Computed values

formula & system & functional & remark & mol. frac. at temp. where VP is 1 Torr \\
\hline
gaseous ZrC10H27N3Si in the saturated vapor over solid Zr2(C6H15NSi)2(NMe2)4 (C6H15NSi has SMILES CC(C)(C)[Si](C)(C)[N-2]) & molecular crystal, space group P21/c, 2 formula units per primitive cell & PBE0-D4//rev-vdW-DF2 & the same calculation in rev-vdW-DF2 missed its lab check on differences between like compounds; melting and decomposition are ignored; this method overstates metal-organics' vapor pressures, on average over tenfold & 3e-29 \\
gaseous Ti2(dmae)4(C2H4O2)2 in the saturated vapor over solid Ti2(dmae)4(C2H4O2)2 (C2H4O2 has SMILES [O-]CC[O-]) & P$\bar{1}$ molecular crystal with 1 formula unit in the primitive unit cell & rev-vdW-DF2 & this method missed its lab check on differences between like compounds; melting and decomposition are ignored; this method overstates metal-organics' vapor pressures, on average over tenfold; this functional's sublimation energies depend on the pseudopotentials & 0.012 \\
gaseous Mg4(OiPr)4(Me)4 in the saturated vapor over solid Mg4(OiPr)4(Me)4 & molecular solid crystallizing in P2/c, primitive cell containing 2 formula units & r2SCAN-D4//rev-vdW-DF2 & the same calculation in rev-vdW-DF2 missed its lab check on differences between like compounds; melting and decomposition are ignored; this method overstates metal-organics' vapor pressures, on average over tenfold & 1 \\